crystal & symmetry & system & functional & remark & result \\
\hline
MnPt2Sn4(0001) surface & R-3m & 9.1 Å film & PBEsol & - & E_vac − EF 4.0 eV \\
AgCu8(10-11) surface & R-3 & 7.6 Å film & SG4 & doubtful: it includes the strain energy of another functional's geometry & surface energy per unit area 1.9 J m⁻² \\